Computed values

Pb3Se2S (Cmcm); GGA-PBEsol; transverse speed of sound in a polycrystal 1.718 km/s; elastic Debye temperature 188.8 K
MnFeIr4Ga8 (C2/m, No. 12); PET-OMat-S (machine-learned potential); transverse speed of sound in a polycrystal 1.970 km/s; elastic Debye temperature 265.8 K
Nb8Ni3Pt (I4mm, No. 107); MACE-MPA-0 (machine-learned potential); transverse speed of sound in a polycrystal 2.625 km/s; elastic Debye temperature 347.3 K
Zr2TiMoZn2 (Cmmm, No. 65); SevenNet-0 (machine-learned potential); transverse speed of sound in a polycrystal 1.682 km/s; elastic Debye temperature 218.1 K
Cs4Sn3PbBr12 (I4/m, No. 87); MACE-MPA-0 (machine-learned potential); transverse speed of sound in a polycrystal 1.377 km/s; elastic Debye temperature 132.8 K
B2NP (P-4m2, No. 115); GGA-PBEsol; transverse speed of sound in a polycrystal 8.062 km/s; elastic Debye temperature 1291 K
Zn2CdHg4STe6 (Cm, No. 8); Stillinger-Weber (force field); transverse speed of sound in a polycrystal 1.556 km/s; elastic Debye temperature 166.2 K
MgY2Ni9 (R3m, No. 160); GGA-PBEsol; transverse speed of sound in a polycrystal 2.971 km/s; elastic Debye temperature 417.0 K
W3SiGe5 (C2, No. 5); GGA-PBEsol; transverse speed of sound in a polycrystal 3.098 km/s; elastic Debye temperature 418.6 K
Ni4CuAuAl10 (C2); EAM (force field); transverse speed of sound in a polycrystal 2.645 km/s; elastic Debye temperature 356.9 K
Fe6SiGe2 (P-62m); GGA-PBEsol; transverse speed of sound in a polycrystal 2.876 km/s; elastic Debye temperature 423.7 K
Mn2Rh3Ge (P-3m1, No. 164); r²SCAN; transverse speed of sound in a polycrystal 3.124 km/s; elastic Debye temperature 432.7 K